Simulation summary

HSEsol+SOC gives a two-dimensional structure of InGa2Te3 (Cm, no. 8) (1 layer) an ionisation energy of 5.38 eV.
GAM predicts that the (11-20) surface of BaZnSn (P63/mmc, no. 194) (9.3 Å film) has an ionisation energy of 3.06 eV.
HSE06 predicts that the (0 1 0) surface of Ga2PSb (Cm, no. 8) (8.2 Å film) has an ionisation energy of 5.30 eV.
PBEsol gives the (110) surface of Rb3RhH6 (Fm-3m) (6.1 Å film) an ionisation energy of 3.21 eV.